Crystal & Symmetry & Case & Functional & Local magnetic moment on Zr in the most stable configuration [Bohr magnetons] & Relaxation volume in the lowest-energy state [Å3] & d$_{min}$(Zr-C) in the lowest-energy configuration [Å] & d$_{min}$(Zr-Al) in the lowest-energy configuration [Å] \\
\hline
tantalum aluminum carbide Ta$_{2}$AlC & P6$_{3}$/mmc, No. 194 & vacancy-mediated zirconium diffusion, starting from Zr on Al's site and a vacancy of Al, whose lowest pair has Zr moved to Ta's site & r²SCAN & 0 & 7.3 & 2.26 & 2.82 \\